DFT (LDA) predicts that Cs4Au2BiSb (space group Amm2) has a formation energy of -0.52 eV per atom.
r2SCAN+D3(BJ) predicts that SrCd2F6 (space group P-31m) has an electron effective mass of 0.55 electron masses.
DFT-PBEsol predicts that ZrPdP (space group P-62m) has a density of states within about 0.2 eV of the Fermi level of 0.672 states/eV per atom, a shear modulus (Hill average) of 80.03 GPa, a Young's modulus (Hill average) of 209.1 GPa, an elastic constant C11 of 277.0 GPa, an elastic constant C12 of 136.6 GPa and an elastic constant C13 of 132.4 GPa.
DFT-HSE06 gives HfZrO4 (space group P-4m2) (1 + 1 superlattice) a theoretical band gap of 5.94 eV.
DFT-r2SCAN gives Ni4Al3Ge (space group Im-3m) a density of 6.833 g/cm³, a mean distance to the nearest neighbour of 2.484 Å, a lattice constant a of 5.736 Å, a mean distance from Al to its 8 nearest neighbours of 2.484 Å and a mean distance from Ge to its 8 nearest neighbours of 2.484 Å.
vdW-DF2 predicts that CdZn4Se5 (space group R3m) (-1.5% biaxial strain in the (0001) plane) has a volume of 26.7 Å³ per atom.
LDA+SOC gives Sc2HfInC (space group P4/mmm) (+1.5% uniaxial strain along [110], other dimensions held) a density of states within about 0.2 eV of the Fermi level of 0.433 states/eV per atom.
DFT-r2SCAN gives B2 potassium hydride (-1.2% biaxial strain in the (001) plane) (remark: without LO-TO splitting) a highest zone-center phonon of 458 cm⁻¹.
DFT-HSE06 predicts that Mg5S4Te (space group I-4m2) (+0.75% biaxial strain in the (001) plane) has a volume of 24.7 Å³ per atom.
DFT-r2SCAN predicts that Li2SiS3 (space group Cmc2_1) (at 2 GPa) has a volume of 18.7 Å³ per atom.
DFT-r2SCAN gives GaBNSb (space group P3m1) (+1.2% biaxial strain in the (0001) plane) a resistivity from phonons at 300 K (in the basal plane) of 37.71 μΩ cm, a resistivity from phonons at 300 K (along c) of 86.35 μΩ cm, an electron-phonon coupling constant λ of 0.332 and an electrons' mean free path at 300 K of 10.42 nm.
DFT-r2SCAN gives SnGe3Si6 (space group Imm2) (+3% biaxial strain in the (100) plane) a volume of 23.2 Å³ per atom.
DFT-PBEsol predicts that Ca2LaTaO6 (space group C2/m) (+1.12% shear strain between [100] and [010]) has an energy relative to the unstrained cell of 0.110 meV/atom and a shear stress of 0.223 GPa.
DFT-PBEsol predicts that CaAuInGa (space group C2/m) has a bulk modulus of 70 GPa.
DFT-r2SCAN gives YZrC2 (space group P4/mmm) (on the lattice of YZrN2) a resistivity from phonons at 300 K (in the basal plane) of 8.986 μΩ cm, a resistivity from phonons at 300 K (along c) of 10.02 μΩ cm, an electron-phonon coupling constant λ of 0.440 and an electrons' mean free path at 300 K of 11.22 nm.
DFT-HSE06 gives AlLa2Y (space group I-4m2) a formation energy of -0.15 eV per atom.
DFT (LDA) predicts that SrMgO2 (space group P4/nmm) (on the lattice of BaMgO2) has a theoretical band gap of 2.67 eV.
r2SCAN+SOC predicts that LiSi2Sb3 (space group Imm2) has a volume of 27.9 Å³ per atom.
DFT-PBEsol predicts that Ti2Mo2Ru (space group I4/mmm) has a volume of 14.8 Å³ per atom.
HISS gives ScPt2Cd (space group I-4m2) a theoretical band gap of 0.00 eV.
SevenNet-l3i5 (machine-learned potential) predicts that K3Ta2NbO9 (space group Cmmm) has a lowest optical phonon at the zone centre (negative if imaginary) of -160.1 cm⁻¹.
mTASK gives Li2TlP (space group Fm-3m) a hole mass (harmonic mean over directions) of 0.065 m_e.
DFT-HSE06 gives TiSeTe (space group P3m1) a theoretical band gap of 0.00 eV.
PET-MAD-S 1.6 (machine-learned potential) predicts that Cs2NaZnF6 (space group Fm-3m) has a formation energy of -2.66 eV per atom.
mBEEF predicts that OsRuSe4 (space group P2_1/c) has a theoretical band gap of 0.28 eV.
DFT-r2SCAN gives Cd5Cu (space group P-3m1) (on the lattice of Ag5Cu) a density of states within about 0.2 eV of the Fermi level of 0.254 states/eV per atom, a Drude plasma energy (mean over directions) of 8.245 eV, a Drude plasma energy (in the basal plane) of 8.464 eV, a Drude plasma energy (along c) of 7.790 eV, a resistivity times mean free path, ρλ (mean over directions) of 9.578 10⁻¹⁶ Ω m² and a resistivity times mean free path, ρλ (in the basal plane) of 8.754 10⁻¹⁶ Ω m².
MN15-L predicts that VSeBr (space group P2_1/m) (at 6 GPa) has a largest spin moment on one atom of 2.144 μB.
PET-OMAD-S (machine-learned potential) gives HfZrRu2Sn2 (space group P-4m2) a volume of 20.6 Å³ per atom.
DFT-r2SCAN predicts that φ-AgIn2 (space group I4/mcm) (-3% biaxial strain in the (110) plane) (remark: doubtful) has an energy relative to the unstrained cell of 5.081 meV/atom.
DFT-PBEsol predicts that RbSbTe2 (space group R3m) (remark: without LO-TO splitting) has a highest zone-center phonon of 154 cm⁻¹.
r2SCAN+rVV10 predicts that nickel indium sulfide (space group C2/m) has a formation energy of -0.70 eV per atom.
DFT-r2SCAN predicts that CaPd3ZnAl (space group P2/m) has a volume of 17.5 Å³ per atom.